Computed values

## MgZrAu (P6̄2m, #189)
r²SCAN results
mean atoms-in-molecules (AIM) basin volume for Mg: 6.0 Å^3
mean atoms-in-molecules (AIM) basin volume for Zr: 16.8 Å^3
mean atoms-in-molecules (AIM) basin volume for Au: 36.7 Å^3

## Fe₂Rh₃Cu (P4/mmm, #123)
r²SCAN results
CIELAB lightness L*: 83
colour parameter a*: -2
CIELAB b*: 3
chroma in the CIE L*a*b* colour space: 4

## Ba₃Ga₂Sb₄ (C2/m, #12)
r2SCAN+rVV10 results
Fermi-level DOS projected onto Ba 5d orbitals (per eV per Ba atom): 0.075
Fermi-level DOS projected onto Ga 4s orbitals (per eV per Ga atom): 0.089
Fermi-level DOS projected onto Ga 4p orbitals (per eV per Ga atom): 0.074
Fermi-level DOS projected onto Sb 5s orbitals (per eV per Sb atom): 0.014
Fermi-level DOS projected onto Sb 5p orbitals (per eV per Sb atom): 0.17

## HgHfSe₂ (R3̄m, #166)
r2SCAN+rVV10 results
electric field gradient V_zz at Hf: -6.19 ×10²¹ V/m²
EFG asymmetry parameter η at the Hf site: 0.01
magnitude of the Hf quadrupole coupling constant: 504 MHz
highest NQR transition frequency for Hf: 108 MHz
electric field gradient V_zz at Se: 1.59 ×10²¹ V/m²
EFG asymmetry parameter η at the Se site: 0.00

## Au₂GaSn₈ (C2/m, #12)
r²SCAN results
absorption cross section per unit volume of a small sphere in water from 400 to 700 nm: 10 μm²/μm³
absorption cross section per unit volume of a small sphere in water from 700 to 1350 nm: 1.7 μm²/μm³

## MgPd2Pt5 (I4/mmm)
r²SCAN results
unscreened plasma energy of the conduction electrons: 4.90 eV
smallest eigenvalue of the unscreened plasma frequency tensor: 3.71 eV
energy of the lowest plasmon mode: 22.29 eV
−Re(ε)/Im(ε) at a wavelength of 633 nm: 0.66
solar absorptance of an opaque sample: 26 %
visible light transmission (VLT) through a 10 nm film: 17 %

## K₄BaGe₃O₉ (C2, #5)
r²SCAN results
mean atoms-in-molecules (AIM) basin volume for K: 20.3 Å^3
mean atoms-in-molecules (AIM) basin volume for Ba: 24.4 Å^3
mean atoms-in-molecules (AIM) basin volume for Ge: 8.4 Å^3
mean atoms-in-molecules (AIM) basin volume for O: 18.1 Å^3

## C12H12FeN10O2 (P21/c)
r2SCAN+rVV10 results
m_e* at 8° from [101̄]: 2.8 m_0
m_e* at 15° from [101]: 9.6 m_0
m_e* along b: 13 m_0

## Ba₂GeBiAs (P2₁/m, #11)
r2SCAN+rVV10 results
shear modulus: 9.5 GPa
Young's modulus E: 25.6 GPa
Poisson's ratio σ: 0.35
theoretical density: 5.78 g/cm3
bulk modulus (K): 26.1 GPa
elastic anisotropy index Aᵁ: 1.0

## Na3LiZnFeO6 (C2)
r2SCAN+U shifted to the HSE06 gap results
RI at 589 nm (vibration direction 12° from b): 1.88
refractive index at 30° from [001] at a wavelength of 589 nm: 2.46
principal refractive index at 589 nm (48° from a): 2.93

## BaIn4 (P-1)
r²SCAN results
electric field gradient V_zz at Ba: 1.88 ×10²¹ V/m²
EFG asymmetry parameter η at the Ba site: 0.27
magnitude of the Ba quadrupole coupling constant: 10.7 MHz
highest NQR transition frequency for Ba: 5.44 MHz

## MgMn₅Ti(PO₄)₆ (P1, #1)
r2SCAN+U results
number of electrons in occupied 2p states per O atom: 5.1
normalized first moment of the occupied O 2p projected density of states about the VBM: -4.00 eV

## Sr₂HfSe₄ (Pbam, #55)
r2SCAN+rVV10 results
average Sr Bader charge: 1.50 e
average Hf Bader charge: 2.16 e
average Se Bader charge: -1.29 e

## monoclinic ytterbium oxyhydroxide
HSE results
theoretical energy gap: 4.60 eV

## Cu₂OF₂ (Fddd, #70)
r2SCAN+U results
electric field gradient V_zz at Cu: -11.6 ×10²¹ V/m²
EFG asymmetry parameter η at the Cu site: 0.32
magnitude of the Cu quadrupole coupling constant: 61.7 MHz
highest NQR transition frequency for Cu: 31.3 MHz
electric field gradient V_zz at O: -4.35 ×10²¹ V/m²
EFG asymmetry parameter η at the O site: 0.09

## Ce₂PtIn₈ (P4/mmm, #123)
r²SCAN results
mean atoms-in-molecules (AIM) basin volume for Ce: 22.4 Å^3
mean atoms-in-molecules (AIM) basin volume for Pt: 25.2 Å^3
mean atoms-in-molecules (AIM) basin volume for In: 25.3 Å^3